DFT results

| Formula | Space group | System | Functional | Remark | Result |
|---|---|---|---|---|---|
| IGZO | P2/m, monoclinic | V_Zn, atomically ordered alloy | r²SCAN | the host may rearrange around v_Zn(+1); a lower state of v_Zn(+1) may be missing | transition level above valence band (+1/-2) 0.21 eV |
| CrTaF6 | I4/mmm, tetragonal | - | r²SCAN | - | cohesive energy with spin-orbit coupling 5.06 eV/atom |
| diamond-cubic Ge | Fd-3m | Al on Ge's site next to Ga on Ge's site | r²SCAN | - | binding energy (positive if they attract) (Al_Ge(-1) + Ga_Ge(-1) → Al_Ge–Ga_Ge(-2)) -0.61 eV |
| CdZn3Se4 | P-43m, cubic | Se_i, at the defect's most favorable μ limit | r2SCAN with HSE06 band edges | - | formation energy with Fermi level in mid gap 2.03 eV |
| CaY2O4 | Pnma | (001) surface, ending in O over O and Ca, from the bulk band edges | HSE06 | - | electron affinity 1.47 eV |
| (001) C20H24N2O14Rb2 surface | P-1, triclinic | terminated by H over HO2, from the bulk band edges | r2SCAN+rVV10 | - | ionization potential 5.96 eV |
| Sc6NiTe2 | P-62m | (0001) surface, ending in Sc3Ni over Sc3Te2 | r²SCAN | - | work function 3.25 eV |
| PdCrTe4 | C2/m | - | r2SCAN+rVV10 | - | theoretical layer band gap 0.00 eV |